Relaxed structures from a DFT study of SiH3 adsorbed on Si-terminated NbSi2(10-12) precovered with 5.2 I per nm²

They can include metastable forms and reference structures, such as a clean host or a free molecule. Learned potentials proposed many of the starting structures, and made any amorphous part.

A slab (H3I8Nb27Si61), relaxed in rev-vdW-DF2 with the first 45 atoms held:
99
Lattice="14.3393 0 0 -4.658 10.7008 0 0 0 25" pbc="T T F"
Si 10.837 1.617 6
Si 6.56 2.243 6.037
Si -0.275 5.184 6
Si 9.787 5.81 6.037
Si 2.952 8.751 6
Si -1.325 9.377 6.037
Si 13.782 0.504 6.487
Si 2.67 4.071 6.487
Si 5.897 7.638 6.487
Nb 8.364 0.541 6.881
Si 4.105 1.081 6.863
Nb 11.592 4.108 6.881
Si 7.332 4.648 6.863
Nb 0.479 7.674 6.881
Si 10.559 8.215 6.863
Nb 0.284 2.986 7.313
Nb 3.511 6.553 7.313
Nb 6.738 10.12 7.313
Nb 1.702 0.082 7.744
Nb 4.929 3.648 7.744
Nb 8.156 7.215 7.744
Si 9.119 3.031 7.763
Si -1.993 6.598 7.763
Si 1.234 10.165 7.763
Si 12.238 1.901 8.138
Si 1.126 5.468 8.138
Si 4.353 9.035 8.138
Si 6.803 2.023 8.588
Si 2.526 2.649 8.626
Si 10.03 5.59 8.588
Si 5.753 6.216 8.626
Si -1.082 9.157 8.588
Si 8.981 9.783 8.626
Si 9.748 0.911 9.076
Si -1.364 4.478 9.076
Si 1.863 8.045 9.076
Nb 4.331 0.947 9.47
Si 0.071 1.487 9.451
Nb 7.558 4.514 9.47
Si 3.298 5.054 9.451
Nb 10.785 8.081 9.47
Si 6.525 8.621 9.451
Nb 10.589 3.393 9.901
Nb -0.523 6.96 9.901
Nb 2.704 10.526 9.901
Nb 12.008 0.502 10.281
Si 5.091 3.431 10.316
Nb 0.902 4.058 10.29
Si 8.318 6.999 10.327
Nb 4.125 7.632 10.284
Si -2.786 10.575 10.332
Si 8.216 2.297 10.702
Si 11.45 5.864 10.705
Si 0.332 9.431 10.717
Si 12.837 3.07 11.148
Si 4.951 10.199 11.146
Si 5.914 5.982 11.238
Si 1.726 6.626 11.151
Si 9.139 9.546 11.231
Si 2.72 2.422 11.287
Si 8.957 4.881 11.747
Si 5.702 1.338 11.761
Si -2.151 8.442 11.754
Nb 0.275 1.388 11.995
Nb 3.512 4.947 11.999
Nb 6.729 8.523 11.996
Si 10.471 1.851 12.182
Si -0.636 5.413 12.181
Si 2.586 8.984 12.181
Nb 6.567 3.777 12.423
Nb 9.802 7.34 12.44
Nb 3.337 0.189 12.478
Nb 7.995 0.815 12.828
Nb 11.226 4.38 12.835
Nb 0.124 7.934 12.844
Si 12.262 0.336 12.9
Si 1.16 3.9 12.912
Si 4.379 7.481 12.906
Si 7.438 6.317 13.109
Si -3.683 9.888 13.101
Si 4.204 2.758 13.228
Si 8.899 3.118 13.505
Si -2.2 6.678 13.514
Si 1.015 10.25 13.509
Si -1.186 2.812 13.734
Si 2.093 6.411 13.733
Si 5.306 9.995 13.727
H 2.928 0.136 14.455
Si 3.219 1.62 14.986
I 6.356 5.085 15.103
I 9.612 8.66 15.113
H 1.864 2.106 15.359
I 6.917 0.502 15.538
I 10.122 4.063 15.546
I -0.95 7.568 15.565
H 4.053 1.337 16.186
I -0.863 2.157 16.18
I 2.523 5.737 16.159
I 5.728 9.345 16.155

A slab (H3I8Nb27Si61), relaxed in rev-vdW-DF2 with the first 45 atoms held:
99
Lattice="14.3393 0 0 -4.658 10.7008 0 0 0 25" pbc="T T F"
Si 10.837 1.617 6
Si 6.56 2.243 6.037
Si -0.275 5.184 6
Si 9.787 5.81 6.037
Si 2.952 8.751 6
Si -1.325 9.377 6.037
Si 13.782 0.504 6.487
Si 2.67 4.071 6.487
Si 5.897 7.638 6.487
Nb 8.364 0.541 6.881
Si 4.105 1.081 6.863
Nb 11.592 4.108 6.881
Si 7.332 4.648 6.863
Nb 0.479 7.674 6.881
Si 10.559 8.215 6.863
Nb 0.284 2.986 7.313
Nb 3.511 6.553 7.313
Nb 6.738 10.12 7.313
Nb 1.702 0.082 7.744
Nb 4.929 3.648 7.744
Nb 8.156 7.215 7.744
Si 9.119 3.031 7.763
Si -1.993 6.598 7.763
Si 1.234 10.165 7.763
Si 12.238 1.901 8.138
Si 1.126 5.468 8.138
Si 4.353 9.035 8.138
Si 6.803 2.023 8.588
Si 2.526 2.649 8.626
Si 10.03 5.59 8.588
Si 5.753 6.216 8.626
Si -1.082 9.157 8.588
Si 8.981 9.783 8.626
Si 9.748 0.911 9.076
Si -1.364 4.478 9.076
Si 1.863 8.045 9.076
Nb 4.331 0.947 9.47
Si 0.071 1.487 9.451
Nb 7.558 4.514 9.47
Si 3.298 5.054 9.451
Nb 10.785 8.081 9.47
Si 6.525 8.621 9.451
Nb 10.589 3.393 9.901
Nb -0.523 6.96 9.901
Nb 2.704 10.526 9.901
Nb 12.011 0.501 10.284
Si 5.094 3.431 10.326
Nb 0.899 4.069 10.286
Si 8.32 6.999 10.326
Nb 4.122 7.635 10.287
Si -2.793 10.566 10.325
Si 8.223 2.296 10.705
Si 11.451 5.863 10.707
Si 0.341 9.433 10.7
Si 12.837 3.07 11.149
Si 4.95 10.2 11.148
Si 2.688 2.412 11.243
Si 5.912 5.979 11.242
Si 1.731 6.642 11.168
Si 9.139 9.545 11.24
Si 5.735 1.31 11.75
Si 8.963 4.877 11.752
Si -2.158 8.448 11.751
Nb 0.274 1.386 11.994
Nb 3.505 4.949 11.988
Nb 6.726 8.518 11.996
Si 10.474 1.856 12.174
Si -0.629 5.42 12.187
Si 2.588 8.985 12.181
Nb 3.35 0.209 12.436
Nb 6.581 3.772 12.437
Nb 9.803 7.341 12.44
Nb 8.006 0.811 12.842
Nb 11.236 4.38 12.845
Nb 0.114 7.955 12.827
Si 12.267 0.357 12.905
Si 1.16 3.913 12.905
Si 4.37 7.473 12.913
Si 4.22 2.755 13.111
Si 7.443 6.324 13.107
Si -3.671 9.892 13.109
Si 8.915 3.111 13.518
Si -2.196 6.684 13.512
Si 1.029 10.245 13.513
Si -1.125 2.862 13.733
Si 2.097 6.411 13.747
Si 5.344 10.02 13.733
I 3.171 1.501 15.117
I 6.419 5.085 15.126
I 9.613 8.656 15.113
I 6.939 0.438 15.563
I 10.172 4.012 15.564
I -0.956 7.636 15.569
Si 2.341 5.784 16.018
I -0.705 2.178 16.159
H 3.5 4.858 16.205
I 5.769 9.359 16.165
H 1.107 5.074 16.473
H 2.558 7.007 16.855

A slab (H3I8Nb27Si61), relaxed in rev-vdW-DF2 with the first 45 atoms held:
99
Lattice="14.3393 0 0 -4.658 10.7008 0 0 0 25" pbc="T T F"
Si 10.837 1.617 6
Si 6.56 2.243 6.037
Si -0.275 5.184 6
Si 9.787 5.81 6.037
Si 2.952 8.751 6
Si -1.325 9.377 6.037
Si 13.782 0.504 6.487
Si 2.67 4.071 6.487
Si 5.897 7.638 6.487
Nb 8.364 0.541 6.881
Si 4.105 1.081 6.863
Nb 11.592 4.108 6.881
Si 7.332 4.648 6.863
Nb 0.479 7.674 6.881
Si 10.559 8.215 6.863
Nb 0.284 2.986 7.313
Nb 3.511 6.553 7.313
Nb 6.738 10.12 7.313
Nb 1.702 0.082 7.744
Nb 4.929 3.648 7.744
Nb 8.156 7.215 7.744
Si 9.119 3.031 7.763
Si -1.993 6.598 7.763
Si 1.234 10.165 7.763
Si 12.238 1.901 8.138
Si 1.126 5.468 8.138
Si 4.353 9.035 8.138
Si 6.803 2.023 8.588
Si 2.526 2.649 8.626
Si 10.03 5.59 8.588
Si 5.753 6.216 8.626
Si -1.082 9.157 8.588
Si 8.981 9.783 8.626
Si 9.748 0.911 9.076
Si -1.364 4.478 9.076
Si 1.863 8.045 9.076
Nb 4.331 0.947 9.47
Si 0.071 1.487 9.451
Nb 7.558 4.514 9.47
Si 3.298 5.054 9.451
Nb 10.785 8.081 9.47
Si 6.525 8.621 9.451
Nb 10.589 3.393 9.901
Nb -0.523 6.96 9.901
Nb 2.704 10.526 9.901
Nb 12.011 0.507 10.286
Si 5.095 3.435 10.324
Nb 0.899 4.069 10.284
Si 8.324 6.995 10.332
Nb 4.127 7.639 10.286
Si -2.793 10.571 10.325
Si 8.226 2.291 10.698
Si 11.448 5.858 10.71
Si 0.34 9.431 10.704
Si 4.953 10.209 11.149
Si 2.687 2.416 11.241
Si 12.832 3.071 11.152
Si 5.914 5.982 11.241
Si 1.725 6.637 11.15
Si 9.14 9.551 11.244
Si 5.732 1.312 11.747
Si -2.15 8.457 11.742
Si 8.967 4.85 11.783
Nb 0.274 1.39 11.991
Nb 3.505 4.957 11.994
Nb 6.729 8.527 11.996
Si 10.427 1.89 12.201
Si -0.627 5.429 12.181
Si 2.591 8.996 12.181
Nb 3.351 0.21 12.438
Nb 6.582 3.774 12.428
Nb 9.801 7.345 12.445
Nb 8.003 0.829 12.83
Nb 0.122 7.953 12.839
Si 12.249 0.383 12.9
Si 1.169 3.937 12.906
Nb 11.259 4.401 12.869
Si 4.394 7.504 12.909
Si 4.218 2.76 13.106
Si 7.444 6.321 13.104
Si -3.668 9.896 13.108
Si -2.188 6.707 13.501
Si 1.034 10.252 13.519
Si 8.89 3.136 13.638
Si -1.099 2.88 13.727
Si 2.143 6.488 13.736
Si 5.345 10.039 13.732
H 11.401 4.608 14.835
I 3.158 1.528 15.109
I 6.359 5.09 15.106
I 9.603 8.676 15.111
Si 10.052 4.003 15.432
I 6.928 0.476 15.564
I -0.955 7.59 15.56
I -0.668 2.274 16.163
H 9.495 5.179 16.157
I 2.555 5.847 16.167
I 5.775 9.403 16.163
H 10.583 2.965 16.358

A slab (H3I8Nb27Si61), relaxed in rev-vdW-DF2 with the first 45 atoms held:
99
Lattice="14.3393 0 0 -4.658 10.7008 0 0 0 25" pbc="T T F"
Si 10.837 1.617 6
Si 6.56 2.243 6.037
Si -0.275 5.184 6
Si 9.787 5.81 6.037
Si 2.952 8.751 6
Si -1.325 9.377 6.037
Si 13.782 0.504 6.487
Si 2.67 4.071 6.487
Si 5.897 7.638 6.487
Nb 8.364 0.541 6.881
Si 4.105 1.081 6.863
Nb 11.592 4.108 6.881
Si 7.332 4.648 6.863
Nb 0.479 7.674 6.881
Si 10.559 8.215 6.863
Nb 0.284 2.986 7.313
Nb 3.511 6.553 7.313
Nb 6.738 10.12 7.313
Nb 1.702 0.082 7.744
Nb 4.929 3.648 7.744
Nb 8.156 7.215 7.744
Si 9.119 3.031 7.763
Si -1.993 6.598 7.763
Si 1.234 10.165 7.763
Si 12.238 1.901 8.138
Si 1.126 5.468 8.138
Si 4.353 9.035 8.138
Si 6.803 2.023 8.588
Si 2.526 2.649 8.626
Si 10.03 5.59 8.588
Si 5.753 6.216 8.626
Si -1.082 9.157 8.588
Si 8.981 9.783 8.626
Si 9.748 0.911 9.076
Si -1.364 4.478 9.076
Si 1.863 8.045 9.076
Nb 4.331 0.947 9.47
Si 0.071 1.487 9.451
Nb 7.558 4.514 9.47
Si 3.298 5.054 9.451
Nb 10.785 8.081 9.47
Si 6.525 8.621 9.451
Nb 10.589 3.393 9.901
Nb -0.523 6.96 9.901
Nb 2.704 10.526 9.901
Nb 11.996 0.495 10.283
Si 5.097 3.427 10.314
Nb 0.908 4.061 10.328
Si 8.32 6.998 10.328
Nb 4.121 7.63 10.282
Si -2.805 10.575 10.325
Si 8.216 2.294 10.702
Si 11.457 5.863 10.713
Si 0.338 9.431 10.714
Si 4.935 10.191 11.148
Si 2.766 2.451 11.168
Si 12.85 3.095 11.173
Si 5.929 5.987 11.215
Si 1.721 6.624 11.152
Si 9.122 9.538 11.227
Si 8.972 4.886 11.734
Si -2.136 8.431 11.731
Si 5.713 1.332 11.756
Nb 0.274 1.38 12.04
Nb 3.55 4.966 11.976
Nb 6.714 8.523 12.002
Si 10.455 1.85 12.174
Si 2.564 8.997 12.207
Si -0.606 5.366 12.266
Nb 3.304 0.233 12.439
Nb 6.569 3.788 12.403
Nb 9.8 7.336 12.437
Nb 7.979 0.828 12.839
Nb 11.22 4.372 12.845
Nb 0.126 7.943 12.835
Si 12.186 0.239 12.898
Si 4.364 7.453 12.893
Si 1.303 3.949 12.967
Si 7.432 6.316 13.103
Si -3.699 9.85 13.09
Si 4.206 2.739 13.27
Si 8.887 3.134 13.501
Si -2.192 6.677 13.502
Si 0.941 10.281 13.531
Si 2.095 6.417 13.727
Si 5.151 9.861 13.726
Si 12.839 2.467 13.765
Si 1.788 1.606 14.064
H 2.913 0.313 14.294
H 4.144 2.714 14.784
I 6.3 5.089 15.07
I 9.586 8.659 15.118
I 6.781 0.609 15.542
H 1.748 1.861 15.53
I 10.05 4.169 15.534
I -0.969 7.607 15.55
I 5.582 9.221 16.149
I 2.508 5.785 16.163
I 13.115 1.931 16.256

A slab (H3I8Nb27Si61), relaxed in rev-vdW-DF2 with the first 45 atoms held:
99
Lattice="14.3393 0 0 -4.658 10.7008 0 0 0 25" pbc="T T F"
Si 10.837 1.617 6
Si 6.56 2.243 6.037
Si -0.275 5.184 6
Si 9.787 5.81 6.037
Si 2.952 8.751 6
Si -1.325 9.377 6.037
Si 13.782 0.504 6.487
Si 2.67 4.071 6.487
Si 5.897 7.638 6.487
Nb 8.364 0.541 6.881
Si 4.105 1.081 6.863
Nb 11.592 4.108 6.881
Si 7.332 4.648 6.863
Nb 0.479 7.674 6.881
Si 10.559 8.215 6.863
Nb 0.284 2.986 7.313
Nb 3.511 6.553 7.313
Nb 6.738 10.12 7.313
Nb 1.702 0.082 7.744
Nb 4.929 3.648 7.744
Nb 8.156 7.215 7.744
Si 9.119 3.031 7.763
Si -1.993 6.598 7.763
Si 1.234 10.165 7.763
Si 12.238 1.901 8.138
Si 1.126 5.468 8.138
Si 4.353 9.035 8.138
Si 6.803 2.023 8.588
Si 2.526 2.649 8.626
Si 10.03 5.59 8.588
Si 5.753 6.216 8.626
Si -1.082 9.157 8.588
Si 8.981 9.783 8.626
Si 9.748 0.911 9.076
Si -1.364 4.478 9.076
Si 1.863 8.045 9.076
Nb 4.331 0.947 9.47
Si 0.071 1.487 9.451
Nb 7.558 4.514 9.47
Si 3.298 5.054 9.451
Nb 10.785 8.081 9.47
Si 6.525 8.621 9.451
Nb 10.589 3.393 9.901
Nb -0.523 6.96 9.901
Nb 2.704 10.526 9.901
Nb 12.001 0.501 10.288
Si 5.082 3.415 10.324
Nb 0.901 4.075 10.305
Si 8.311 6.996 10.321
Nb 4.126 7.639 10.29
Si -2.795 10.584 10.332
Si 8.229 2.293 10.701
Si 11.451 5.86 10.698
Si 0.34 9.423 10.712
Si 1.73 6.627 11.146
Si 2.703 2.432 11.186
Si 12.846 3.049 11.157
Si 5.911 5.979 11.236
Si 9.116 9.537 11.217
Si 4.945 10.204 11.156
Si 5.761 1.289 11.692
Si 8.953 4.868 11.739
Si -2.131 8.414 11.736
Nb 3.509 4.944 12.013
Nb 6.721 8.522 12.001
Nb 0.323 1.393 12.103
Si 10.467 1.857 12.182
Si -0.668 5.424 12.158
Si 2.57 9 12.211
Nb 3.328 0.218 12.448
Nb 6.575 3.769 12.416
Nb 9.799 7.32 12.419
Nb 7.987 0.824 12.838
Nb 11.22 4.38 12.831
Nb 0.126 7.934 12.842
Si 12.274 0.366 12.925
Si 1.17 4.04 12.935
Si 4.39 7.52 12.91
Si -3.701 9.794 13.048
Si 4.231 2.701 13.056
Si 7.441 6.319 13.099
Si 8.896 3.116 13.509
Si -2.206 6.673 13.525
Si 0.952 10.283 13.524
Si 5.337 10.055 13.742
Si -1 3.102 13.786
Si 2.173 6.524 13.76
H 3.061 0.333 14.348
Si 1.78 1.389 14.388
H 2.418 2.64 14.963
I 6.378 5.103 15.096
I 9.621 8.601 15.105
I 6.776 0.631 15.537
I 10.14 4.013 15.542
H 1.23 0.662 15.573
I -0.935 7.562 15.56
I 2.635 5.98 16.198
I 5.752 9.45 16.178
I -0.634 2.998 16.315

A slab (I8Nb27Si60), relaxed in rev-vdW-DF2 with the first 45 atoms held:
95
Lattice="14.3393 0 0 -4.658 10.7008 0 0 0 25" pbc="T T F"
Si 10.837 1.617 6
Si 6.56 2.243 6.037
Si -0.275 5.184 6
Si 9.787 5.81 6.037
Si 2.952 8.751 6
Si -1.325 9.377 6.037
Si 13.782 0.504 6.487
Si 2.67 4.071 6.487
Si 5.897 7.638 6.487
Nb 8.364 0.541 6.881
Si 4.105 1.081 6.863
Nb 11.592 4.108 6.881
Si 7.332 4.648 6.863
Nb 0.479 7.674 6.881
Si 10.559 8.215 6.863
Nb 0.284 2.986 7.313
Nb 3.511 6.553 7.313
Nb 6.738 10.12 7.313
Nb 1.702 0.082 7.744
Nb 4.929 3.648 7.744
Nb 8.156 7.215 7.744
Si 9.119 3.031 7.763
Si -1.993 6.598 7.763
Si 1.234 10.165 7.763
Si 12.238 1.901 8.138
Si 1.126 5.468 8.138
Si 4.353 9.035 8.138
Si 6.803 2.023 8.588
Si 2.526 2.649 8.626
Si 10.03 5.59 8.588
Si 5.753 6.216 8.626
Si -1.082 9.157 8.588
Si 8.981 9.783 8.626
Si 9.748 0.911 9.076
Si -1.364 4.478 9.076
Si 1.863 8.045 9.076
Nb 4.331 0.947 9.47
Si 0.071 1.487 9.451
Nb 7.558 4.514 9.47
Si 3.298 5.054 9.451
Nb 10.785 8.081 9.47
Si 6.525 8.621 9.451
Nb 10.589 3.393 9.901
Nb -0.523 6.96 9.901
Nb 2.704 10.526 9.901
Nb 12.011 0.498 10.286
Si 5.083 3.421 10.319
Nb 0.897 4.067 10.289
Si 8.32 7.002 10.329
Nb 4.128 7.64 10.292
Si -2.799 10.569 10.312
Si 8.22 2.296 10.706
Si 11.453 5.864 10.708
Si 0.341 9.429 10.705
Si 2.715 2.437 11.226
Si 12.84 3.06 11.153
Si 5.911 5.978 11.24
Si 1.733 6.624 11.156
Si 4.946 10.208 11.156
Si 9.149 9.553 11.263
Si 5.718 1.345 11.726
Si 8.952 4.876 11.756
Si -2.162 8.448 11.764
Nb 0.295 1.388 12.002
Nb 3.519 4.928 12.029
Nb 6.725 8.53 11.999
Si 10.468 1.854 12.182
Si -0.632 5.424 12.175
Si 2.559 9.009 12.204
Nb 3.354 0.215 12.381
Nb 6.549 3.773 12.431
Nb 9.806 7.337 12.447
Nb 7.984 0.825 12.841
Nb 11.234 4.376 12.839
Nb 0.118 7.951 12.843
Si 12.279 0.361 12.911
Si 1.188 3.932 12.914
Si 4.384 7.525 12.909
Si 7.438 6.327 13.102
Si -3.651 9.906 13.139
Si 4.097 2.619 13.217
Si 8.902 3.115 13.517
Si -2.198 6.674 13.52
Si 0.958 10.306 13.529
Si -1.024 2.971 13.746
Si 2.161 6.519 13.737
Si 5.325 10.041 13.74
I 6.382 5.095 15.099
I 9.614 8.617 15.121
I 6.841 0.579 15.557
I 10.184 3.98 15.563
I -0.934 7.544 15.567
I -0.487 2.341 16.144
I 2.606 5.887 16.16
I 5.765 9.431 16.17
